Calculated properties

Task: estimate the harmonic transition-state theory on r2SCAN+rVV10//rev-vdW-DF2 result for the dissociation of adsorbed HCO into adsorbed CH and O on Ru(0001) (remark: the same calculation in rev-vdW-DF2 missed its lab check on barriers).
Answer: lg(k<sub>fwd</sub>/s⁻¹) at 200 °C 3.9, lg(k<sub>fwd</sub>/s⁻¹) at 300 °C 5.5, lg(k<sub>fwd</sub>/s⁻¹) at 400 °C 6.6 and log10 of the backward rate constant in site⁻¹ s⁻¹ at 300 °C and unit coverages -7.6

Q: What does harmonic transition-state theory on rev-vdW-DF2 give for the reaction CH2NH2* → CH2* + NH2* on Si-terminated TaSi2(10-12) (remark: this method missed its lab check on barriers)?
A: The lg(k<sub>fwd</sub>/s⁻¹) at 200 °C is 1.0, the lg(k<sub>fwd</sub>/s⁻¹) at 300 °C is 3.2 and the lg(k<sub>fwd</sub>/s⁻¹) at 400 °C is 4.8.

Q: What does harmonic transition-state theory on r2SCAN+rVV10//rev-vdW-DF2 give for I atom transfer from adsorbed SiIOCH(CH<sub>3</sub>)<sub>2</sub> to the Si-terminated C54-TiSi<sub>2</sub>(111) surface, leaving SiOCH(CH<sub>3</sub>)<sub>2</sub>* (remark: the same calculation in rev-vdW-DF2 missed its lab check on barriers; no saddle, as the path falls straight to the products)?
A: The lg(k<sub>fwd</sub>/s⁻¹) at 200 °C is 7.9, the lg(k<sub>fwd</sub>/s⁻¹) at 300 °C is 8.7, the lg(k<sub>fwd</sub>/s⁻¹) at 400 °C is 9.3 and the log10 of the backward rate constant in site⁻¹ s⁻¹ at 300 °C and unit coverages is 9.1.

Task: estimate the harmonic transition-state theory on optB88-vdW//rev-vdW-DF2 result for splitting of chemisorbed SiBr<sub>3</sub> into adsorbed SiBr<sub>2</sub> and a bromine adatom on Si-terminated Mo<sub>3</sub>Si(110) (remark: the same calculation in rev-vdW-DF2 missed its lab check on barriers).
Answer: lg(k<sub>fwd</sub>/s⁻¹) at 200 °C 10.6, lg(k<sub>fwd</sub>/s⁻¹) at 300 °C 11.0, lg(k<sub>fwd</sub>/s⁻¹) at 400 °C 11.2 and log10 of the backward rate constant in site⁻¹ s⁻¹ at 300 °C and unit coverages 11.2

Q: What does harmonic transition-state theory on r2SCAN+rVV10//rev-vdW-DF2 give for the reaction MoO(OH)* + H* → MoO* + H2O* on Mo(111) (remark: the same calculation in rev-vdW-DF2 missed its lab check on barriers; the saddle is only one stage's, and another may be higher; DFT didn't follow the whole path)?
A: The log10 of the forward rate constant in s⁻¹ at 200 °C, per site at unit coverages is -9.0, the log10 of the forward rate constant in s⁻¹ at 300 °C, per site at unit coverages is -5.1, the log10 of the forward rate constant in s⁻¹ at 400 °C, per site at unit coverages is -2.4 and the log10 of the backward rate constant in site⁻¹ s⁻¹ at 300 °C and unit coverages is 8.7.

Q: What does harmonic transition-state theory on RPBE//rev-vdW-DF2 give for the reaction Mo(Cp)* + H* → Mo* + CpH* on Si-terminated tetragonal MoSi2(112) (remark: the saddle is only one stage's, and another may be higher; a much lower path may exist; DFT didn't follow the whole path)?
A: The log10 of the forward rate constant in s⁻¹ at 200 °C, per site at unit coverages is -18.5, the log10 of the forward rate constant in s⁻¹ at 300 °C, per site at unit coverages is -13.0, the log10 of the forward rate constant in s⁻¹ at 400 °C, per site at unit coverages is -9.2 and the log10 of the backward rate constant in site⁻¹ s⁻¹ at 300 °C and unit coverages is 6.6.

Task: estimate the harmonic transition-state theory on optB88-vdW//rev-vdW-DF2 result for the reaction Al(iPr-amd)(CH3)* → Al(CH3)* + iPr-amd* on Al-terminated θ-CuAl2(001) (iPr-amd: N,N'-diisopropylacetamidinate) (remark: the same calculation in rev-vdW-DF2 missed its lab check on barriers; the saddle has no imaginary mode on a rigid slab).
Answer: lg(k<sub>fwd</sub>/s⁻¹) at 200 °C 3.2, lg(k<sub>fwd</sub>/s⁻¹) at 300 °C 4.9, lg(k<sub>fwd</sub>/s⁻¹) at 400 °C 6.1 and log10 of the backward rate constant in site⁻¹ s⁻¹ at 300 °C and unit coverages 3.2

Task: estimate the harmonic transition-state theory on optB88-vdW//rev-vdW-DF2 result for the loss of one Cl atom from adsorbed SiCl<sub>3</sub>CH<sub>2</sub>CHCH<sub>2</sub> to the Ni/Si-terminated NiSi(111) surface, leaving SiCl<sub>2</sub>CH<sub>2</sub>CHCH<sub>2</sub>* and Cl* (remark: the same calculation in rev-vdW-DF2 missed its lab check on barriers).
Answer: lg(k<sub>fwd</sub>/s⁻¹) at 200 °C 3.5, lg(k<sub>fwd</sub>/s⁻¹) at 300 °C 5.0, lg(k<sub>fwd</sub>/s⁻¹) at 400 °C 6.1, log10 of the backward rate constant in site⁻¹ s⁻¹ at 300 °C and unit coverages -4.7 and log10 of the reaction probability per gas-surface collision at 300 °C 0.0

Q: What does harmonic transition-state theory on r2SCAN+rVV10//rev-vdW-DF2 give for hfac* + CH<sub>3</sub>CH<sub>2</sub>OH* → Hhfac* + CH<sub>3</sub>CH<sub>2</sub>O* on Cu(111) (Hhfac: hexafluoroacetylacetone (enol), hfac: hexafluoroacetylacetonate) (remark: the same calculation in rev-vdW-DF2 missed its lab check on barriers; a lower minimum lies just before the saddle)?
A: The log10 of the forward rate constant in s⁻¹ at 200 °C, per site at unit coverages is 9.8, the log10 of the forward rate constant in s⁻¹ at 300 °C, per site at unit coverages is 10.0 and the log10 of the forward rate constant in s⁻¹ at 400 °C, per site at unit coverages is 10.1.

Task: estimate the harmonic transition-state theory on optB88-vdW//rev-vdW-DF2 result for the dissociation of adsorbed CH<sub>3</sub>CH into adsorbed CH<sub>3</sub>C and H on Rh(211) (remark: the same calculation in rev-vdW-DF2 missed its lab check on barriers).
Answer: lg(k<sub>fwd</sub>/s⁻¹) at 200 °C 10.4, lg(k<sub>fwd</sub>/s⁻¹) at 300 °C 10.8, lg(k<sub>fwd</sub>/s⁻¹) at 400 °C 11.1 and log10 of the backward rate constant in site⁻¹ s⁻¹ at 300 °C and unit coverages 5.8

Q: What does harmonic transition-state theory on rev-vdW-DF2 give for the reaction SiHCl* → SiCl* + H* on Si-terminated tetragonal WSi2(112) (remark: this method missed its lab check on barriers; the barrier may be too low, as DFT didn't follow the whole path)?
A: The lg(k<sub>fwd</sub>/s⁻¹) at 200 °C is 6.9, the lg(k<sub>fwd</sub>/s⁻¹) at 300 °C is 7.9, the lg(k<sub>fwd</sub>/s⁻¹) at 400 °C is 8.7 and the log10 of the backward rate constant in site⁻¹ s⁻¹ at 300 °C and unit coverages is 6.6.

Task: estimate the harmonic transition-state theory on RPBE//rev-vdW-DF2 result for the surface reaction TiF₄* + AlCl₃* → AlCl₃F* + TiF₃* on the Al-terminated γ-TiAl(110) surface.
Answer: log10 of the forward rate constant in s⁻¹ at 200 °C, per site at unit coverages 2.5, log10 of the forward rate constant in s⁻¹ at 300 °C, per site at unit coverages 4.3 and log10 of the forward rate constant in s⁻¹ at 400 °C, per site at unit coverages 5.5

Task: estimate the harmonic transition-state theory on rev-vdW-DF2 result for O<sub>3</sub>* → O<sub>2</sub>* + O* on Ir(111) precovered with 5.8 O/nm² (1.03 nm² cell) (remark: this method missed its lab check on clean surfaces' barriers; an adsorbed state may be short-lived; it may split as it lands; no saddle was found on the path).
Answer: lg(k<sub>fwd</sub>/s⁻¹) at 200 °C 13.0, lg(k<sub>fwd</sub>/s⁻¹) at 300 °C 13.0 and lg(k<sub>fwd</sub>/s⁻¹) at 400 °C 13.1

Q: What does harmonic transition-state theory on RPBE//rev-vdW-DF2 give for Rh(CO)<sub>2</sub>* → Rh(CO)* + CO* on Si-terminated RhSi(011) (MnP-type, b < a < c)?
A: The lg(k<sub>fwd</sub>/s⁻¹) at 200 °C is 5.1, the lg(k<sub>fwd</sub>/s⁻¹) at 300 °C is 6.4, the lg(k<sub>fwd</sub>/s⁻¹) at 400 °C is 7.3 and the log10 of the backward rate constant in site⁻¹ s⁻¹ at 300 °C and unit coverages is 12.2.

Q: What does harmonic transition-state theory on rev-vdW-DF2 give for the reaction Mo(N(CH3)2)N* → Mo(N(CH3)2)* + N* on Mo/N-terminated β-Mo2N(001) (remark: this method missed its lab check on barriers)?
A: The lg(k<sub>fwd</sub>/s⁻¹) at 200 °C is 0.4, the lg(k<sub>fwd</sub>/s⁻¹) at 300 °C is 2.6, the lg(k<sub>fwd</sub>/s⁻¹) at 400 °C is 4.1 and the log10 of the backward rate constant in site⁻¹ s⁻¹ at 300 °C and unit coverages is 6.4.

Q: What does harmonic transition-state theory on RPBE//rev-vdW-DF2 give for the reaction CHNH* → HCN* + H* on Si-terminated Mo5Si3(110)?
A: The lg(k<sub>fwd</sub>/s⁻¹) at 200 °C is 1.2, the lg(k<sub>fwd</sub>/s⁻¹) at 300 °C is 3.4, the lg(k<sub>fwd</sub>/s⁻¹) at 400 °C is 4.9 and the log10 of the backward rate constant in site⁻¹ s⁻¹ at 300 °C and unit coverages is 3.3.

Task: estimate the harmonic transition-state theory on r2SCAN+rVV10//rev-vdW-DF2 result for the reaction Al(C2H5)3* → Al(C2H5)2* + C2H5* on Al/Ni-terminated NiAl(110) precovered with 6.4 Cl per nm² (0.94 nm² cell) (remark: the same calculation in rev-vdW-DF2 missed its lab check on clean surfaces' barriers; the layer rearranges into a higher form than its reference, and a lower one may exist; it may split as it lands; the search may have missed a lower arrangement of the layer; may be too fast, as any rise to the separated fragments isn't counted).
Answer: lg(k<sub>fwd</sub>/s⁻¹) at 200 °C 10.8, lg(k<sub>fwd</sub>/s⁻¹) at 300 °C 10.9 and lg(k<sub>fwd</sub>/s⁻¹) at 400 °C 11.0

Task: estimate the harmonic transition-state theory on rev-vdW-DF2 result for the reaction CH2C(C)CH* → CH2CC* + CH* on Al-terminated RuAl(100) precovered with 1.9 tmm per nm² (1.07 nm² cell, tmm: trimethylenemethane) (remark: this method missed its lab check on clean surfaces' barriers; the barrier may be far too high, as the path may not begin at the reactant's lowest pose).
Answer: lg(k<sub>fwd</sub>/s⁻¹) at 200 °C -0.5, lg(k<sub>fwd</sub>/s⁻¹) at 300 °C 1.9, lg(k<sub>fwd</sub>/s⁻¹) at 400 °C 3.7 and log10 of the backward rate constant in site⁻¹ s⁻¹ at 300 °C and unit coverages 2.4

Task: estimate the harmonic transition-state theory on r2SCAN+rVV10//rev-vdW-DF2 result for the reaction ScCp2Cl* → Sc(cyclo[CCHCHCHCH])CpCl* + H* on Al/Sc-terminated Al3Sc(111) (remark: the same calculation in rev-vdW-DF2 missed its lab check on barriers).
Answer: lg(k<sub>fwd</sub>/s⁻¹) at 200 °C 8.0, lg(k<sub>fwd</sub>/s⁻¹) at 300 °C 8.7, lg(k<sub>fwd</sub>/s⁻¹) at 400 °C 9.3, log10 of the backward rate constant in site⁻¹ s⁻¹ at 300 °C and unit coverages -0.3 and log10 of the reaction probability per gas-surface collision at 300 °C 0.0

Q: What does harmonic transition-state theory on optB88-vdW//rev-vdW-DF2 give for the reaction SiCl<sub>2</sub>I* → SiClI* + Cl* on Ru/Si-terminated CsCl-type RuSi(110) (remark: the same calculation in rev-vdW-DF2 missed its lab check on barriers; the saddle has no imaginary mode on a rigid slab)?
A: The lg(k<sub>fwd</sub>/s⁻¹) at 200 °C is 4.2, the lg(k<sub>fwd</sub>/s⁻¹) at 300 °C is 5.7, the lg(k<sub>fwd</sub>/s⁻¹) at 400 °C is 6.8 and the log10 of the backward rate constant in site⁻¹ s⁻¹ at 300 °C and unit coverages is 11.2.

Task: estimate the harmonic transition-state theory on r2SCAN+rVV10//rev-vdW-DF2 result for the reaction Co(acac)* → Co* + acac* on Si-terminated CoSi2(111) (acac: acetylacetonate) (remark: the same calculation in rev-vdW-DF2 missed its lab check on barriers; the barrier may be too low, as DFT didn't follow the whole path).
Answer: lg(k<sub>fwd</sub>/s⁻¹) at 200 °C 8.0, lg(k<sub>fwd</sub>/s⁻¹) at 300 °C 9.1, lg(k<sub>fwd</sub>/s⁻¹) at 400 °C 9.9 and log10 of the backward rate constant in site⁻¹ s⁻¹ at 300 °C and unit coverages 5.1

Q: What does harmonic transition-state theory on RPBE//rev-vdW-DF2 give for the reaction CH3NH2* → CH3* + NH2* on Ni(111)?
A: The lg(k<sub>fwd</sub>/s⁻¹) at 200 °C is -7.3, the lg(k<sub>fwd</sub>/s⁻¹) at 300 °C is -3.7, the lg(k<sub>fwd</sub>/s⁻¹) at 400 °C is -1.2, the log10 of the backward rate constant in site⁻¹ s⁻¹ at 300 °C and unit coverages is -1.9 and the log10 of the reaction probability per gas-surface collision at 300 °C is -16.9.

Task: estimate the harmonic transition-state theory on rev-vdW-DF2 result for the dissociation of adsorbed AlHCl<sub>2</sub> into adsorbed AlHCl and Cl on W(110) (remark: this method missed its lab check on barriers).
Answer: lg(k<sub>fwd</sub>/s⁻¹) at 200 °C 12.5, lg(k<sub>fwd</sub>/s⁻¹) at 300 °C 12.5, lg(k<sub>fwd</sub>/s⁻¹) at 400 °C 12.5, log10 of the backward rate constant in site⁻¹ s⁻¹ at 300 °C and unit coverages 9.4 and log10 of the reaction probability per gas-surface collision at 300 °C 0.0

Q: What does harmonic transition-state theory on RPBE//rev-vdW-DF2 give for Ti(HCl)(NH<sub>2</sub>)(a) → Ti(NH<sub>2</sub>)(a) + HCl(a), TiN(100), N/Ti termination (remark: freeing the products takes more than this barrier; a reactant or product has no intact minimum)?
A: The lg(k<sub>fwd</sub>/s⁻¹) at 200 °C is 8.3, the lg(k<sub>fwd</sub>/s⁻¹) at 300 °C is 9.1 and the lg(k<sub>fwd</sub>/s⁻¹) at 400 °C is 9.7.